Computed values

When a pair made of Ge at the Ga position and a missing O atom in monoclinic gallium(III) oxide is calculated with HSE, the defect magnetic moment μ in the q = +1 state is 0 Bohr magnetons. When K at the Ba position in TiBa₄N₄ [#2] (2i, frac. coords. 0.25 0.73 0.46, atomic μ fixed by the host's decomposition phases) is calculated with r²SCAN with HSE06 band edges, the defect formation enthalpy with the Fermi energy at midgap is 0.89 eV. When InAu₆Pd₁₂ [#148] is calculated with r²SCAN, the V_zz(Au) is -1.17 ×10²¹ V/m², the EFG asymmetry (Au) is 0.30, the magnitude of e²qQ/h at the Au site is 15.5 MHz and the highest nuclear quadrupole resonance frequency of gold is 7.88 MHz. When the Cu 2p core level of monoclinic wolframite-type CuWO4 [P2/c] (reference: copper, in space group 225) is calculated with r²SCAN (remark: Divalent Cu's line probably comes out about 2 eV too low, so even the shift's sign may be wrong), the electron binding energy with the valence band edge E_v taken as zero is 930.56 eV, the core-level ΔE_b is -2.14 eV and the screening correction to the initial-state core-level shift is -1.59 eV. We ran r²SCAN+rVV10 with HSE06 band edges on monolayer BiOI on Pb(100) (remark: this method failed a lab check: a barrier's change between two contacts, against spectra) and found that its n-type Schottky barrier height is -0.51 eV. We ran r²SCAN on the Mössbauer signal from 193Ir nuclei in IrRhBaSi₂ [#119] and found that its ΔE_Q(Ir) is 1.75 mm/s, its V_zz(Ir) is 11.4 ×10²¹ V/m² and its EFG asymmetry (Ir) is 0.00. When Au₂Pd₅Mn [#55] is calculated with r²SCAN, the magnitude of e²qQ/h at the Au site is 56.5 MHz and the highest nuclear quadrupole resonance frequency of gold is 28.5 MHz. When FeIr2Zn [C2/m] is calculated with r²SCAN+SOC, the orbital magnetic moment of iridium with spins along [1 0 0.53] is 0.020 Bohr magnetons and the m_orb(Ir) for M ∥ b is 0.048 Bohr magnetons.